Compound  Space group  Case  Theory  Remark  Result
PbTl₂GeTe₂  -  2D sheet, εxx = +2.4%, other strain components zero, x ∥ shortest lattice vector  GGA-PBEsol  doubtful  density of states within about 0.2 eV of the Fermi level 0.065 states/eV per atom
cubic Pb₄TeSe₃  Pm3̄m  -  GGA-PBE  -  volume 32 Å³ per atom
monoclinic Ge₆SSe₂Te₃  C2  (001) biaxial strain, ε = +0.5%  GGA-PBE  -  longest distance from Ge to its first shell of neighbours 3.144 Å; strain normal to the (001) plane -0.349 %
trigonal ZnAl₂CSi  P3m1  at 3 GPa  r²SCAN  -  volume 16 Å³ per atom